First-principles data

At the HSE06 hybrid DFT level, monoclinic silver bismuth fluoride AgBi₂F₈ [C2/m, monoclinic] shows a density of states within about 0.4 eV of the Fermi energy of 0.098 states/eV per atom.
At the optB86b-vdW level, TaIr [I41/amd] shows a density of states within about 0.4 eV of the Fermi energy of 0.604 states/eV per atom.
At the DFT-LDA level, a neutral Ag interstitial in tetragonal strontium silver copper phosphide Sr₂AgCu₃P₄ [P4̄m2, tetragonal] (cell size N_atoms = 30) shows a density of states within about 0.4 eV of the Fermi energy of 0.322 states/eV per atom.
According to DFT (PBEsol), triclinic Ta₇Nb₇V₇C₁₂P₂ [P1, triclinic] (pair arrangement: intermediate) has a density of states within about 0.4 eV of the Fermi energy of 0.527 states/eV per atom.
At the r2SCAN+SOC level, Au substituting for Pt (next to 8 Al, 1 Cu, 4 Ni and 1 Pt) in Pt2Ni3CuAl6 [Cm] (1 in 6) shows a density of states within about 0.4 eV of the Fermi energy of 0.288 states/eV per atom.
At the r2SCAN meta-GGA level, orthorhombic bismuth cobaltate [Pnma, orthorhombic] shows a density of states within about 0.4 eV of the Fermi energy of 0.168 states/eV per atom.
At the HSE12s level, trigonal TaPtSe₂Te₂ [P3̄m1, trigonal] shows a density of states within about 0.4 eV of the Fermi energy of 0.294 states/eV per atom.
At the HSE06 hybrid DFT level, a neutral Sc antisite on the Y site in orthorhombic intermetallic YSc₂Cu [Cmcm, orthorhombic] (cell size N_atoms = 32) shows a density of states within about 0.4 eV of the Fermi energy of 0.684 states/eV per atom.
At the r2SCAN meta-GGA level, a Sn substitutional on Si (12-fold site) in trigonal Cr₂Nb₂C₃Si [P3m1, trigonal] (16.7% Sn doping) shows a density of states within about 0.4 eV of the Fermi energy of 0.436 states/eV per atom, a spin polarisation in the vicinity of the Fermi level of 24.45 %, a net magnetic moment of the simulation cell (spin only) of 25.84 μ_B and a maximum atom-resolved spin moment of 2.193 μ_B.
According to WC, trigonal intermetallic Ni₅AgIn₉ [P31m, trigonal] has a density of states within about 0.4 eV of the Fermi energy of 0.311 states/eV per atom.
According to SG4, Pb substituting for Si in Ir2Si [Fm-3m] (1 in 8) has a density of states within about 0.4 eV of the Fermi energy of 0.852 states/eV per atom.
At the optB88-vdW level, orthorhombic intermetallic TiCo [Cmcm, orthorhombic] shows a density of states within about 0.4 eV of the Fermi energy of 0.758 states/eV per atom.
According to HISS, orthorhombic barium rhodium germanide BaRh₃Ge₂ [Imma, orthorhombic] has a density of states within about 0.4 eV of the Fermi energy of 0.292 states/eV per atom.
At the r2SCAN+SOC level, a neutral Ga vacancy in VZn2Ga [P4/mmm] (32-atom cell) shows a density of states within about 0.4 eV of the Fermi energy of 0.406 states/eV per atom.
At the HISS level, an Ag substitutional on Pt (next to 12 Pt) in rhombohedral intermetallic Ru₂Pt₃ [R3̄m, rhombohedral] (1 in every 21 substituted) shows a density of states within about 0.4 eV of the Fermi energy of 0.739 states/eV per atom.
At the DFT (PBEsol) level, Hf5NbPd4Al6 [Amm2] shows a density of states within about 0.4 eV of the Fermi energy of 0.588 states/eV per atom.